First-principles data

Cr3Si-type Mo3Si, same cell size and shape as Ti3Si
functional: r²SCAN+rVV10
density of states within about 0.2 eV of the Fermi level: 0.499 states/eV per atom

hexagonal ZrNiAgAl (No. 187)
functional: hybrid DFT (HSE06)
density of states within about 0.2 eV of the Fermi level: 0.430 states/eV per atom

hexagonal CaZnOS (No. 186), uniaxial strain ε = +1.5% along [11-20]
functional: DFT (PBEsol)
volume: 17 Å³ per atom

rhombohedral Cu3Si2 (No. 166), under +1.12% shear between [0001] and [1-100]
functional: hybrid DFT (HSE06)
calculated band gap: 0.0 eV

Sc2HfIr2 (P-3m1), +1.5% uniaxial strain along [11-20]
functional: rev-vdW-DF2
density of states within about 0.2 eV of the Fermi level: 0.593 states/eV per atom

hexagonal CsNbS2 (No. 187)
functional: PBEsol+DMFT
largest lasting moment of a d shell in the paramagnet: 0.046 μB
largest instantaneous moment of a d shell: 1.670 μB

tetragonal CsK2OCl (No. 127)
functional: DFT (r2SCAN)
volume: 30 Å³ per atom

monoclinic ordered Ga0.75Al0.25As0.25Sb0.75 (No. 8)
functional: r²SCAN+D3(BJ)
remark: doubtful
mean electron effective mass: 0.15 electron masses

tetragonal SrCu2Si2 (No. 139)
functional: DFT (PBEsol)
resistivity from phonons at 300 K (in the basal plane): 11.32 μΩ cm
resistivity from phonons at 300 K (along c): 7.352 μΩ cm
electron-phonon coupling constant λ: 0.280
electrons' mean free path at 300 K: 13.11 nm

tetragonal ordered In0.2Ga0.4Al0.4As (No. 119), uniaxial strain ε = +1.5% along [110]
functional: GFN1-xTB (tight binding)
volume: 23 Å³ per atom

trigonal Y3PdHg2 (No. 164)
functional: HSE12s
density of states within about 0.2 eV of the Fermi level: 0.442 states/eV per atom

monoclinic PtSeTe (No. 12), under +0.75% shear between [010] and [001]
functional: HSE06+D3(BJ)
density of states within about 0.2 eV of the Fermi level: 0.269 states/eV per atom
energy relative to the unstrained cell: 0.266 meV/atom
shear stress: 0.529 GPa

monoclinic GaCl (No. 12), under +1.2% shear between [100] and [010]
functional: MACE-MPA-0+D3(BJ) (machine-learned potential)
remark: doubtful: it relaxed to a cell whose proportions differ from the given one's by over 8%
energy relative to the unstrained cell: 0.216 meV/atom
shear stress: 0.199 GPa

Cd4SSe2Te (P3m1)
functional: mTASK
mean electron effective mass: 0.17 electron masses

RbCaSbI6 (P312)
functional: r²SCAN+D4
mean electron effective mass: 1.00 electron masses

cubic ZrAuAl (No. 216), +2% equibiaxial strain in (001)
functional: PET-OMat-S (machine-learned potential)
volume: 22 Å³ per atom

monoclinic Ba2SrIn2As4 (No. 12)
functional: hybrid DFT (HSE06)
volume: 30 Å³ per atom

trigonal Al6N5P (No. 157), -2.4% equibiaxial strain in (0001)
functional: hybrid DFT (HSE06)
calculated band gap: 4.5 eV

Ra2YSbO6 (Fm-3m)
functional: BEEF-vdW
mean electron effective mass: 0.38 electron masses

full-Heusler FeCo2Ga, biaxially strained by +2.4% in the (001) plane, cell otherwise fixed
functional: DFT (r2SCAN)
mean distance to the nearest neighbour: 2.495 Å
shortest distance from Co to its first shell of neighbours: 2.495 Å
longest distance from Co to its first shell of neighbours: 2.495 Å

Ca3Mg2Cu2As4 (P-3m1)
functional: PET-OMAD-S (machine-learned potential)
bulk modulus: 59 GPa

hexagonal BaPd3Ga2 (No. 191)
functional: DFT (PBEsol)
bulk modulus: 108 GPa

Ga4N3As (Pmm2)
functional: DFT (PBEsol)
volume: 14 Å³ per atom

monoclinic Nb4Ta3TiSi4 (No. 12)
functional: OFR2
remark: doubtful: it includes the strain energy of another functional's geometry
formation energy: -0.5 eV per atom